Calculated properties

DFT-r2SCAN predicts that magnesium mercury zinc telluride (MgHg2Zn3Te6) (space group Pmm2) (at 3 gigapascals) has a hole mass (harmonic mean over directions) of 0.233 m_e. DFT (LDA) predicts that Cr2OSBr2 (space group Pmmn) (at 1 gigapascals) has a net magnetic moment of 1.00 μB per atom. DFT-HSE06 gives ScGa2Al4P7 (space group Imm2) a computed band gap of 1.90 eV. DFT-HSE06 gives barium palladium telluride (Ba2PdTe) (space group R-3m) a density of 5.348 g/cm³, a mean distance to the nearest neighbour of 3.373 Å, a lattice constant a of 4.799 Å, a lattice constant c of 23.75 Å and a mean distance from the Te site to its 6 nearest neighbours of 3.474 Å.